the aqueous cleavage of the Si-Si bond of SiH3-SiH3 (a cluster model of silicon) by F⁻ with NH4⁺ (1 M pre-complexed etchant, +3 explicit H2O, associative route) was studied in ωB97M-V/SMD//B3LYP-D4 (remark: this method missed its lab check), where its Gibbs free energy change from the separated reactants to the product complex at 25 °C equals -41.2 kJ mol⁻¹. Within LC-ωPBE-D3(BJ)/SMD//B3LYP-D4, the aqueous-phase F⁻ attack that cleaves the Si–N bond of the SiN_x model cluster Si(NHSiH₃)(NH₂)₂-NH₂ (with 3 extra explicit water molecules and 1 M etchant, via an associative route) (remark: this method missed its lab check) is found to have a Gibbs free energy change from the separated reactants to the product complex at 25 °C of 1.8 kJ mol⁻¹. Within PBE0-D3(BJ)/SMD//B3LYP-D4, the aqueous cleavage of the Si-Ge bond of Si(GeH3)(OH)2-GeH3 (a cluster model of SiGe) by water (helped by H3PO4) (3 further explicit waters, etchant at 1 mol/L, associative path) (remark: this method missed its lab check) is found to have a Gibbs free energy change from the separated reactants to the product complex at 25 °C of -63.9 kJ mol⁻¹. Within LC-ωPBE-D3(BJ)/SMD//B3LYP-D4, Si–O bond scission via acidic hydrolysis with H₃O⁺(aq) in the SiF₃–OB(OH)₂ cluster model of borosilicate glass (with 3 extra explicit water molecules and 1 M etchant, via an associative route) (remark: this method missed its lab check; probably too high, as the hydronium must stay beside the bond) is found to have a Gibbs free energy change from the separated reactants to the product complex at 25 °C of 42.5 kJ mol⁻¹. Within LC-ωPBE-D3(BJ)/SMD//B3LYP-D4, the aqueous cleavage of the Si-O bond of Si(OSiH3)(OH)F-OSiH3 (a cluster model of SiO2) by acid hydrolysis with H3O⁺ (3 further explicit waters, etchant at 1 mol/L, associative path) (remark: this method missed its lab check; probably too high, as the hydronium must stay beside the bond) is found to have a Gibbs free energy change from the separated reactants to the product complex at 25 °C of 51.8 kJ mol⁻¹. Within PBE0-D3(BJ)/SMD//B3LYP-D4, the aqueous cleavage of the Si-O bond of Si(OH)2F-OSiH3 (a cluster model of SiO2) by water (helped by NH4⁺) (with 3 extra explicit water molecules and 1 M etchant, via an associative route) (remark: this method missed its lab check) is found to have a Gibbs free energy change from the separated reactants to the product complex at 25 °C of 26.7 kJ mol⁻¹. the aqueous cleavage of the Si-H bond of Si(GeH3)(OH)2-H (a cluster model of SiGe) by F⁻ (3 further explicit waters, etchant at 1 mol/L, associative path) was studied in ωB97M-V/C-PCM//B3LYP-D4 (remark: this method missed its lab check), where its Gibbs free energy change from the separated reactants to the product complex at 25 °C equals -71.6 kJ mol⁻¹. Si–O bond cleavage in the silicon oxynitride cluster model Si(NH₂)₃-OSiH₃ by HF₂⁻ in aqueous solution (with 3 extra explicit water molecules and 1 M etchant, via an associative route) was studied in r2SCAN-D4/SMD//B3LYP-D4 (remark: this method missed its lab check), where its Gibbs free energy change from the separated reactants to the product complex at 25 °C equals -21.6 kJ mol⁻¹. the NH₃-assisted Si(NHSiH₃)₂F-NHSiH₃ + H2O reaction (aqueous Si–N cleavage, silicon nitride cluster model) (with 3 extra explicit water molecules and 1 M etchant, via an associative route) was studied in PBE0-D3(BJ)/SMD//B3LYP-D4 (remark: this method missed its lab check), where its Gibbs free energy change from the separated reactants to the product complex at 25 °C equals -10.8 kJ mol⁻¹. the aqueous cleavage of the Si-Si bond of SiH2-SiH2 in the ring SiH2(SiH2)3 (a cluster model of amorphous silicon) by HF (with 3 extra explicit water molecules and 1 M etchant, via an associative route) was studied in ωB97M-V/C-PCM//B3LYP-D4 (remark: this method missed its lab check), where its Gibbs free energy change from the separated reactants to the product complex at 25 °C equals -97.0 kJ mol⁻¹. the aqueous cleavage of the Y-O bond of Y(OH)2(H2O)-OY(OH)2(H2O) (a cluster model of Y2O3) by HF2⁻ (3 further explicit waters, etchant at 1 mol/L, a path on which the metal first binds the new group) was studied in PBE0-D3(BJ)/SMD//B3LYP-D4 (remark: this method missed its lab check; includes the metal's uptake of water; the metal may hold too few waters; forms with a further bridge, which can be much lower, were left out), where its Gibbs free energy change from the separated reactants to the product complex at 25 °C equals -86.4 kJ mol⁻¹. Within ωB97M-V/SMD//B3LYP-D4, the aqueous Al(OH)₂(H₂O)-OAl(OH)₂(H₂O) + H₂O₂ reaction (Al–O cleaved, etchant O–O bond preserved, Al₂O₃ cluster model) (3 additional explicit waters, etchant concentration 1 mol/L, via initial coordination of the entering group to the metal) (remark: this method missed its lab check; includes the metal's uptake of water; the metal may hold too few waters; forms with a further bridge, which can be much lower, were left out) is found to have a Gibbs free energy change from the separated reactants to the product complex at 25 °C of 14.1 kJ mol⁻¹. the aqueous cleavage of the Si-N bond of Si(NH2)3-NHSiH3 (a cluster model of silicon nitride) by H2O2 (keeping its O-O bond) (with 3 extra explicit water molecules and 1 M etchant, via an associative route) was studied in r2SCAN-D4/SMD//B3LYP-D4 (remark: this method missed its lab check), where its Gibbs free energy change from the separated reactants to the product complex at 25 °C equals -49.8 kJ mol⁻¹. the aqueous reaction of HF with the In-silicate model cluster [In(OH)₃-OSi(OH)₃]⁻ to break the In-O bond (3 additional explicit waters, etchant concentration 1 mol/L, via initial coordination of the entering group to the metal) was studied in PBE0-D3(BJ)/SMD//B3LYP-D4 (remark: this method missed its lab check; includes the metal's uptake of water; the metal may hold too few waters; forms with a further bridge, which can be much lower, were left out), where its Gibbs free energy change from the separated reactants to the product complex at 25 °C equals -17.0 kJ mol⁻¹. the hydrolytic scission of the Si–N linkage of Si(NH₂)₃-N(SiH₃)₂, a molecular model of silicon nitride, facilitated by 1,2-diaminoethane in aqueous medium (with 3 extra explicit water molecules and 1 M etchant, via an associative route) was studied in r2SCAN-D4/SMD//B3LYP-D4 (remark: this method missed its lab check), where its Gibbs free energy change from the separated reactants to the product complex at 25 °C equals -17.0 kJ mol⁻¹. Within r2SCAN-D4/SMD//B3LYP-D4, the aqueous oxidation of the Ge-Si bond of Ge(SiH3)(OH)2-SiH3 (a cluster model of SiGe) by H2O2 with NH3 (3 further explicit waters, etchant at 1 mol/L, its parts already together, multistep oxidation) (remark: this method missed its lab check) is found to have a Gibbs free energy change from the separated reactants to the product complex at 25 °C of -429.9 kJ mol⁻¹. Si-O scission by HOAc (aqueous, SiO₂ modeled as the cluster Si(OH)₂F-OSi(OH)₃) (with 3 extra explicit water molecules and 1 M etchant, via an associative route) was studied in PBE0-D3(BJ)/SMD//B3LYP-D4 (remark: this method missed its lab check), where its Gibbs free energy change from the separated reactants to the product complex at 25 °C equals 37.6 kJ mol⁻¹. Within ωB97M-V/SMD//B3LYP-D4, the aqueous cleavage of the Ge-Ge bond of Ge(GeH3)(OH)2-GeH3 (a cluster model of germanium) by HF with acetic acid (1 M pre-complexed etchant, +3 explicit H2O, associative route) (remark: this method missed its lab check) is found to have a Gibbs free energy change from the separated reactants to the product complex at 25 °C of -12.9 kJ mol⁻¹. the aqueous cleavage of the Si-Ge bond of SiH2F-GeH3 (a cluster model of SiGe) by F⁻ (3 further explicit waters, etchant at 1 mol/L, associative path) was studied in ωB97M-V/SMD//B3LYP-D4 (remark: this method missed its lab check), where its Gibbs free energy change from the separated reactants to the product complex at 25 °C equals -92.1 kJ mol⁻¹. Within DLPNO-CCSD(T)/CBS//B3LYP-D4 plus ωB97M-V/SMD solvation, the aqueous reaction in which the HO₂⁻ anion oxidizes the silicon–tin bond of the SiGeSn model cluster SiH₂(OH)-SnH₃ (stepwise oxidation mechanism, 3 additional explicit waters, etchant concentration 1 mol/L) (remark: this method missed its lab check) is found to have a Gibbs free energy change from the separated reactants to the product complex at 25 °C of -473.5 kJ mol⁻¹. the aqueous cleavage of the Ge-O bond of Ge(OH)2F-OSiH3 (a cluster model of SiGe's oxide) by acid hydrolysis with H3O⁺ (3 further explicit waters, etchant at 1 mol/L, associative path) was studied in PBE0-D3(BJ)/SMD//B3LYP-D4 (remark: this method missed its lab check; probably too high, as the hydronium must stay beside the bond), where its Gibbs free energy change from the separated reactants to the product complex at 25 °C equals 39.3 kJ mol⁻¹. the aqueous cleavage of the Si-C bond of Si(OH)3-C≡CH (a cluster model of a low-k film, as made or after a plasma) by F⁻ (with 3 extra explicit water molecules and 1 M etchant, via an associative route) was studied in LC-ωPBE-D3(BJ)/SMD//B3LYP-D4 (remark: this method missed its lab check), where its Gibbs free energy change from the separated reactants to the product complex at 25 °C equals -22.4 kJ mol⁻¹. Within ωB97M-V/SMD//B3LYP-D4, the aqueous cleavage of the Si-N bond of Si(OH)2-NH in the ring Si(OH)2NH(SiH2NH)3 (a cluster model of silicon nitride) by water (in neat water with 3 additional explicit waters, associative route) (remark: this method missed its lab check) is found to have a Gibbs free energy change from the separated reactants to the product complex at 25 °C of -9.5 kJ mol⁻¹. Si-Si bond cleavage in Si(SiH₃)F₂-SiH₃ (a cluster model of silicon) by OH⁻ in aqueous solution (with 3 extra explicit water molecules and 1 M etchant, via an associative route) was studied in r2SCAN-D4/SMD//B3LYP-D4 (remark: this method missed its lab check), where its Gibbs free energy change from the separated reactants to the product complex at 25 °C equals -162.3 kJ mol⁻¹.